DFT results

1. monoclinic K<sub>2</sub>WO<sub>2</sub>F<sub>4</sub> in C2/m: GGA-PBEsol cell volume per atom 15.3 Å3/atom
2. orthorhombic Al<sub>2</sub>BN<sub>2</sub>P in Imm2: HSE06 theoretical lowest direct band-gap energy E<sub>dir</sub> 2.348 eV